| Formula | Space group | Case | Theory | Remark | Calculated smallest direct gap [eV] | experiment |
|---|---|---|---|---|---|---|
| ordered GaP0.75Sb0.25 | Amm2, No. 38 | - | DFT (PBEsol) | doubtful: the gap is so narrow that the bands may be crossed or inverted | 0.137 | - |
| ordered AlSe0.75S0.25 | Cm, No. 8 | - | HSE06@PBE | - | 2.235 | - |
| AgCuIn2S4 | I-4 | - | HSE03 | - | 0.964 | - |
| HfWTe4 | - | 2D form | HSE06 hybrid DFT | doubtful: the gap is so narrow that the bands may be crossed or inverted | 0.391 | - |
| zinc-blende SnC | - | - | DFT (PBE) | - | 0.911 | - |
| Ga3PAs2 | P3m1, No. 156 | - | GW (G₀W₀@PBE) | - | 1.639 | - |
| rock-salt BaS | Fm-3m | +1% uniaxial strain along [001] | GW (G₀W₀@PBE) | - | 3.531 | unstrained BaS (NaCl structure, Fm-3m): smallest direct gap 3.94 eV (2 K, at X) |
| CdInGaSe4 | I-4 | - | LDA (VWN) | - | 0.987 | - |
| Sc3GaO6 | R3, No. 146 | +1% (0001) biaxial strain, out-of-plane dimension fixed | GW (G₀W₀@PBE) | - | 6.320 | - |
| Ti3Sr2BaO9 | Cmmm, No. 65 | ε_biax = +2% in the (001) plane | BLYP | - | 2.029 | - |
| chalcopyrite ZnSiAs2 | I-42d | - | HSE06 hybrid DFT | - | 1.793 | smallest direct gap 2.13 eV (300 K, A transition, electroreflectance) |
| YSbO4 | Cmmm, No. 65 | P = 7.5 GPa | PBE0 | - | 3.883 | - |